Simulation summary

1. tetragonal AlInAg2Te4 (space group I-4): hybrid DFT (HSE06) highest Γ-point phonon frequency without LO–TO splitting (HSE06) 303 1/cm, IR intensity of the strongest mode (HSE06) 536 km/mol per formula unit, summed intensity of all IR-active modes per unit volume with the HSE06 hybrid functional 4.95 km/mol per Å³, HSE06-calculated ratio of the strongest infrared line's strength to the summed strength of all lines 42 %, position of the strongest IR peak (HSE06) 303 1/cm
2. tetragonal Co2CsAs2 (space group I4/mmm): DFT (r2SCAN) density 6.20 g/cm3, E_hull (compound itself excluded from the hull) -34 meV per atom, cohesion energy 3.55 eV atom⁻¹, DOS at the Fermi level 0.35 per eV per atom
3. rhombohedral Y4CON2 (space group R-3m): DFT (r2SCAN) largest site-resolved magnetic moment 0.27 μB, magnetization 0.02 T, FM stabilisation energy against the most favourable competing order 20 meV per magnetic atom
4. Mg2GeO4 (space group Fd-3m), temperature: 150: DFT (r2SCAN) lattice thermal conductivity along the most conductive direction at 150 K (BTE, r2SCAN) 104.27 W/(m K), direction-averaged phonon thermal conductivity of the isotopically pure crystal at 150 K from the Boltzmann transport equation with r2SCAN 115.96 W/(m K), 4-phonon to total scattering rate ratio for heat-carrying modes (phonon BTE, r2SCAN, 150 K) 0.6 %, κ-weighted median phonon MFP (r2SCAN, BTE, 150 K) 543.6 nm, BTE-calculated LTC along the a axis at 150 K using r2SCAN 104.27 W/(m K), κ_lat,b (150 K, BTE, r2SCAN) 104.27 W/(m K)